{"formula": "TiS", "sg": "I4_1md", "case": "(100) facet, t_film = 11.2 Å", "xc": "HSE", "remark": "doubtful: it includes the strain energy of another functional's geometry", "specific surface energy [J/m^2]": 2.0}